Computed values

* MgK2SiO4(221) surface (space group C2221, No. 20): r2SCAN E_surf 0.80 J/m^2
* AgCu5P2 (space group P4/nmm, No. 129): r²SCAN+rVV10 ΔH_f -0.05 eV/atom
* HfNiBi2O6 (space group Pc, No. 7): r²SCAN+U+rVV10 cell volume per atom 13.2 Å3/atom
* MoGaSbSe5 (space group P-1, No. 2): r²SCAN+rVV10 ΔH_f -0.55 eV/atom